Simulation summary

1. intact Si–O bond close to the SiO<sub>2</sub>/polar-face GaN interface, 1.4 Å into the amorphous SiO2 from interface 2, the N face, (000-1), of GaN against SiO2, total charge 0, reaction: Si-O + H2 → Si-H + H-O: hybrid DFT (HSE06) (remark: one path at one site in one model; the bonds that change differ from those named; may include a change elsewhere in the stack; not checked against measurements) energy of the initial state relative to the neutral site alone and H2 in the gas 0.05 eV, energy of the transition state relative to the neutral site alone and H2 in the gas 3.06 eV, energy of the final state relative to the neutral site alone and H2 in the gas 1.62 eV
2. reaction Mo(cyclo[CCHCHCHCH])(Cp)* → Mo(Cp)* + cyclo[CCHCHCHCH]* on Si-terminated tetragonal MoSi2(112): harmonic transition-state theory on r2SCAN+rVV10//rev-vdW-DF2 (remark: the same calculation in rev-vdW-DF2 missed its lab check on barriers; an adsorbate's ring lies on the surface, and has nearly left its metal) log10 of the forward rate constant in s⁻¹ (200 °C) 7.9, log10 of the forward rate constant in s⁻¹ (300 °C) 9.0, log10 of the forward rate constant in s⁻¹ (400 °C) 9.7
3. uncovered (10-10) surface of hexagonal wurtzite-type ZnO, ordered monolayer of the thiol C7H8S (R-SH → RS* + H*, R = benzyl, H* on a surface anion), 3.98 molecules per nm², 2 per cell: rev-vdW-DF2 (remark: this kind of calculation missed its lab check) monolayer thickness (from the uncoated surface's top atom to the molecules', not counting H) 6.6 Å
4. the reaction SiH3N(CH3)2* → SiH2N(CH3)2* + H* on Si-terminated tetragonal WSi2(112) precovered with 14.5 F per nm², 1.24 nm² cell: harmonic transition-state theory on r2SCAN+rVV10//rev-vdW-DF2 (remark: the same calculation in rev-vdW-DF2 missed its lab check on clean surfaces' barriers; the layer has a lower arrangement that the search missed; the surface itself rearranges; the layer rearranges into a higher form than its reference, and a lower one may exist; may include a further rebuilding of the surface; any barrier to entering the layer is left out; may be too fast, as any rise to the separated fragments isn't counted) log10 of the reaction probability per collision from the gas (300 °C, if the layer doesn't block it) -6.2
5. H interstitial defect in the vicinity of the orthorhombic HfO<sub>2</sub>(100)/a-Al<sub>2</sub>O<sub>3</sub> interface, 1.5 Å into the orthorhombic HfO2 from interface 1, bonded to 1 Hf + 1 O at charge +1, bonded to 2 Hf at charge -1: TASK (remark: one site in one model; the same calculation in HSE06 missed its lab check) transition level above valence band of orthorhombic HfO2 (+1/-1) 3.42 eV
6. the reaction Mo(NH2)(PF3)* → Mo(NH2)* + PF3* on Mo/N-terminated β-Mo2N(001): RPBE//rev-vdW-DF2 (remark: this method puts whole depositions too far uphill) reaction energy (each species adsorbed separately) 0.51 eV
7. wurtzite-type AlN with zinc substituted on 8.33% and zirconium on 8.33% of the cation sites, (0001) film at +1% biaxial strain, one quasi-random Al40Zn4Zr4N48 cell, uniform polarization reversal through the layered hexagonal structure: DFT-LDA (remark: the same calculation in r2SCAN+rVV10 missed its lab check; real films switch at far lower fields) intrinsic coercive field from the path's steepest slope (forward) 24.6 MV/cm, intrinsic coercive field from the path's steepest slope (backward) 24.9 MV/cm
8. acetylacetone (enol) adsorbed on diamond(111), with one H on each top C atom, coverage 1.14 per nm², intact: r2SCAN+rVV10 (remark: not checked against measurements) adsorption energy (negative if bound) -0.52 eV
9. O-site vacancy in 9:1 In:Sn amorphous oxide (cation atomic ratio), mean over sites, Fermi level at the conduction band minimum, against ½O2: DFT (r2SCAN) (remark: a learned potential made the glass; not checked against measurements) formation energy (charge +2) 1.56 eV
10. α-cristobalite SiO<sub>2</sub>(101) slab with 4.9 single Si–OH groups per square nanometer of surface, reaction O-WF5* + H2Se → O-WF4(SeH)* + HF (co-reactant's ligand exchange; following O-H* + WF6 → O-WF5* + HF; the grafted W is bonded to one O of the surface), 1.63 nm² cell: HSE06-D3(BJ)//r2SCAN+rVV10 lowest unoccupied level of the slab (after the step, with any gaseous product gone, relative to vacuum) -4.90 eV
11. CH<sub>3</sub>NH<sub>2</sub>* → CH<sub>2</sub>NH<sub>2</sub>* + H* on the Al-terminated NiAl(100) surface: rev-vdW-DF2 (remark: this method missed its lab check) activation barrier from the adsorbed reactant 1.22 eV, energy of the transition state relative to the gas-phase reactant -0.26 eV
12. β-silicon nitride, Hg dopant on a Si site (Hg<sub>Si</sub>), charge 0, spin 1, about Cs symmetry, nucleus: N with 2 Si at 1.73 Å and 1 Hg at 2.16 Å, with the most spin: r2SCAN on HSE06 geometries quadrupole coupling eQVzz/h of ¹⁴N 3.86 MHz, net spin on the atom (in its Voronoi cell) 0.685 electrons
13. unpassivated a-Al<sub>2</sub>O<sub>3</sub>, one impact of a neutral 5 eV H atom, incident along the normal, on a line that passes 0.79 Å from O 0.6 Å below the top and 0.88 Å from Al 1.2 Å below the top, slab at 0 K, depths below the host's highest atom, negative above it: r2SCAN molecular dynamics (remark: one trajectory, not a mean; a learned potential made the glass) gain in potential energy (at 12.9 fs) 0.57 eV, gain in potential energy (at 15.3 fs) 0.66 eV, gain in potential energy (at 17.7 fs) 0.84 eV, gain in potential energy (at 20 fs) 0.92 eV, gain in potential energy (at 22.3 fs) 0.88 eV, gain in potential energy (at 65.2 fs) 0.49 eV
14. amorphous In-Ga-O with In:Ga = 1:2, O atom (bonded to 2 In and 2 Ga; 3.40 Å from the defect) at interstitial H (charge +1; as a hydroxyl; nearest metals Ga at 2.3 Å, Ga at 2.5 Å, Ga at 2.6 Å, In at 2.8 Å and In at 2.9 Å): HSE06 on r2SCAN geometries (remark: such values missed their lab check; a learned potential made the glass) quadrupole coupling C_Q of ¹⁷O 1.71 MHz
15. the reaction Si2Cl6* → 2 SiCl3* on Co/Si-terminated CoSi(100) precovered with 2.6 acac per nm², 1.56 nm² cell, acac: acetylacetonate: harmonic transition-state theory on optB88-vdW//rev-vdW-DF2 (remark: the same calculation in rev-vdW-DF2 missed its lab check on clean surfaces' barriers; a lower path, on which other bonds change too, may exist; may be too fast, as any rise to the separated fragments isn't counted) log10 of the forward rate constant in s⁻¹ (200 °C) -11.4, log10 of the forward rate constant in s⁻¹ (300 °C) -7.4, log10 of the forward rate constant in s⁻¹ (400 °C) -4.6, log10 of the reaction probability per collision from the gas (300 °C, if the layer doesn't block it) -18.2
16. breakup of surface-bound Ir(CH<sub>2</sub>CHCH<sub>2</sub>)(CO)<sub>3</sub> into adsorbed Ir(CH<sub>2</sub>CHCH<sub>2</sub>)(CO)<sub>2</sub> and CO fragments on the (111) face of iridium already carrying 5.6 NH per square nanometer, 1.61 nm² cell: r2SCAN+rVV10//rev-vdW-DF2 (remark: the same calculation in rev-vdW-DF2 missed its lab check on clean surfaces' barriers; the layer has a lower arrangement that the search missed; the layer rearranges into a higher form than its reference, and a lower one may exist; the search may have missed a lower arrangement of the layer) energy of the transition state relative to the gas-phase reactant -3.49 eV
17. H<sub>3</sub>PO<sub>4</sub>-promoted Si–O bond cleavage by water in the titanium silicate cluster SiF<sub>3</sub>-OTi(OH)<sub>3</sub> in aqueous solution, 3 further explicit waters, etchant at 1 mol/L, associative path: LC-ωPBE-D3(BJ)/SMD//B3LYP-D4 (remark: this method missed its lab check; includes the metal's uptake of water; the metal may hold too few waters; forms with a further bridge, which can be much lower, were left out) Gibbs energy of the third intermediate relative to the separated reactants (adduct, 25 °C) 3.0 kJ/mol, Gibbs energy of the fourth transition state relative to the separated reactants (Si-O breaks and H transfer, 25 °C) 32.7 kJ/mol, Gibbs energy of the product complex relative to the separated reactants (25 °C) 15.9 kJ/mol
18. monoclinic hafnium oxide (P2<sub>1</sub>/c), Nb–C complex (Nb<sub>Hf</sub>–C<sub>O</sub>), charge +2, spin 1/2, on the O site with 3 Hf at a mean 2.08 Å, about C1 symmetry, nucleus: Hf with 7 O at 2.04 to 2.29 Å, 3.06 Å from the atom with the most spin: PBEsol on HSE06 geometries (remark: hardly checked against measurements for such a metal; the isotropic part lacks core polarization) isotropic ¹⁷⁷Hf hyperfine coupling a 18.9 MHz, axial ¹⁷⁷Hf hyperfine coupling b (A∥ = a + 2b) 1.26 MHz
19. rock salt AlN with Li on 8.33% of the cation sites and Ti on 16.7% of the cation sites, stress-free, one quasi-random Al36Ti8Li4N48 cell: DFT (r2SCAN) (remark: the same calculation in r2SCAN+rVV10 missed its lab check) energy relative to the wurtzite phase 155.6 meV per formula unit
20. one-electron reduction of [Co(C<sub>2</sub>O<sub>4</sub>)(H<sub>2</sub>O)<sub>4</sub>]⁺ to [Co(C<sub>2</sub>O<sub>4</sub>)(H<sub>2</sub>O)<sub>4</sub>] in aqueous solution, ligand, in any protonation state: oxalate: ωB97M-V/SMD//B3LYP-D4 with 12 explicit outer waters (remark: the method's mean absolute error on like measurements is 0.19 V) standard reduction potential vs SHE 1.53 V
21. amorphous In-Ga-Zn-O (In:Ga:Zn = 2:1:3), Zn atom (bonded to 4 O; 1.77 Å from the defect) at an O vacancy (charge +2; the missing O was bonded to 2 In and 2 Zn; nearest metals Zn at 1.8 Å, In at 2.6 Å, Zn at 2.6 Å, In at 2.7 Å and In at 3.4 Å): HSE06 on r2SCAN geometries (remark: such values missed their lab check; a learned potential made the glass; includes a lasting rearrangement of the glass) quadrupole coupling C_Q of ⁶⁷Zn 19.6 MHz
22. single Ti atom adsorbed on Ru(10-10): DFT (PBEsol) (remark: the same calculation in r2SCAN+rVV10 missed its lab check on metal adatoms) adsorption energy from the free atom (negative if bound) -6.953 eV
23. Ni<sub>2</sub>Al<sub>3</sub> (P-3m1), W in solid solution, rich limits set by the pure elements or spontaneous vacancies, ignoring other compounds: DFT (r2SCAN) (remark: this method missed its lab check; this route is in doubt) equilibrium activation energy of diffusion by Ni vacancies, from its most stable site (Ni-rich) 6.17 eV, equilibrium activation energy of diffusion by Ni vacancies, from its most stable site (Al-rich) 2.16 eV
24. first intermediate in the aqueous cleavage of the Sn-N bond of SnF3-NHSn(OH)3 (a cluster model of the oxidised surface of a nitride of Sn) by HF2⁻, 3 further explicit waters, etchant at 1 mol/L, a path on which the metal first binds the new group; at this point: with the bond whole and a new group other than water on the metal: ωB97M-V/SMD//B3LYP-D4 Sn-N Wiberg bond order (bond to the leaving group) 0.47, intrinsic atomic orbital charge on the central Sn 2.07 e, intrinsic atomic orbital charge on the leaving N -0.95 e, Sn-O Wiberg bond order (new bond) 0.51
25. IGZO (P2/m), Zn–N complex (Zn<sub>Ga</sub>–N<sub>O</sub>), with its cations ordered, on the O site with 2 Ga + 2 Zn neighbours at a mean 2.03 Å, net spin 1 μB at charge -1 and 0 μB at charge -2: HISS (remark: the pair isn't bound at some charges; such barriers missed their lab check, and real ones can be far lower) classical capture barrier from the configuration-coordinate curves (electron capture at charge -1) 0.10 eV, Marcus capture barrier (electron capture at charge -1) 0.08 eV, classical capture barrier from the configuration-coordinate curves (hole capture at charge -2) 1.75 eV, Marcus capture barrier (hole capture at charge -2) 0.71 eV
26. amorphous Ga-Zn oxide (Ga:Zn = 1:1), Ga atom (bonded to 6 O; to 5 O without the defect; 3.26 Å from the defect) at an O vacancy (charge +2; the missing O was bonded to 2 Ga and 1 Zn; nearest metals Zn at 1.6 Å, Ga at 2.2 Å, Ga at 2.6 Å, Zn at 3.2 Å and Ga at 3.3 Å): DFT (r2SCAN) (remark: not checked against measurements; a learned potential made the glass; includes a lasting rearrangement of the glass; without the cell's charged background, about 0.2 eV higher per unit of positive charge; with the core hole its sign may differ) initial-state Ga 1s binding-energy shift (relative to its element's mean in the defect-free film) -0.34 eV, initial-state Ga 1s binding-energy shift (relative to the same atom without the defect) -0.42 eV
27. SnO2 (P42/mnm) with P on 2.08% of the Sn sites (5.7×10²⁰ cm⁻³), periodic array of neutral dopants, at the undoped r2SCAN lattice, no spin-orbit coupling: LAK on r2SCAN geometries (remark: the same calculation in HSE06 missed its lab check) rise of the absorption edge (undoped host with as many electrons in rigid bands) 0.990 eV, optical effective mass (undoped host with as many electrons in rigid bands) 0.350 m_e, unscreened plasma energy (undoped host with as many electrons in rigid bands) 1.50 eV
28. anatase titanium dioxide, N–N complex (N<sub>O</sub>–N<sub>O</sub>), charge -1, spin 1/2, about C1 symmetry, nucleus: O with 3 Ti at 1.93 to 1.99 Å, 2.76 Å from the atom with the most spin: r2SCAN on HSE06 geometries (remark: this charge is never the stable one; in a test radical the isotropic part was over 25% off the all-electron value) isotropic ¹⁷O hyperfine coupling a -10.7 MHz, axial ¹⁷O hyperfine coupling b (A∥ = a + 2b) -5.63 MHz
29. a 4-atom Co cluster on bare Si(100), with buckled dimers (p(2×2)), lowest form found, unreacted with the surface: r2SCAN+rVV10 (remark: this method missed its lab check; an atom lies within the surface; the intact adatom is only metastable; rests on an intact structure that is metastable against reacting with the surface; its magnetic state differs between methods; the flat form isn't level) binding energy per atom against isolated adatoms (positive if bound) 0.49 eV, energy to detach one atom as an isolated adatom 1.59 eV
30. amorphous In-Ga-Zn-O (In:Ga:Zn = 5:1:6), In atom (bonded to 5 O; 3.52 Å from the defect) at interstitial H (charge -1; as H on metal; nearest metals Zn at 1.6 Å, In at 2.0 Å, In at 3.3 Å, In at 3.3 Å and Zn at 3.4 Å): HSE06 on r2SCAN geometries (remark: such values missed their lab check, which had only other elements; a learned potential made the glass; usually not the lowest form at this charge) quadrupole coupling C_Q of ¹¹⁵In 249 MHz
31. gas-phase abstraction Ru(MeCp)2 + CH3 → Ru(cyclo[C(CH2)CHCHCHCH])(MeCp) + CH4: ωB97M-V//ωB97X-D3(BJ) Eckart tunneling factor at the highest transition state (100 °C) 9.5, Eckart tunneling factor at the highest transition state (200 °C) 3.7, Eckart tunneling factor at the highest transition state (300 °C) 2.4, Eckart tunneling factor at the highest transition state (400 °C) 1.9
32. bcc-Mo Σ19 (116)[1-10] symmetric tilt grain boundary containing Mg, 1.63 solute atoms per nm²: DFT (r2SCAN) (remark: this method missed its lab check) segregation energy from its most stable site in bulk Mo (negative if bound) (most stable site) -0.99 eV